Compound	Symmetry	System	Functional	Surface energy [J/m2]
LiBa2ZnFeN3(111)	Cc	-	r2SCAN meta-GGA	0.56
Ti4Co4Ge7(110)	I4/mmm	spin polarization neglected	r2SCAN meta-GGA	1.71
Hf2NiAs	P21/m	(10-1) surface, no spin	r2SCAN meta-GGA	1.67
BaAg2SiS4(011)	I222	-	r2SCAN meta-GGA	0.48
LiPdH3(110)	Pm-3m	-	r2SCAN meta-GGA	0.84
ZnBeSi2N4	Pc	(210) surface	r2SCAN meta-GGA	2.29
calcium hydrogen sulfide(0001)	P-3m1	-	r2SCAN meta-GGA	0.06
GdFeAl4(010)	P2_1/m	-	r2SCAN meta-GGA	1.56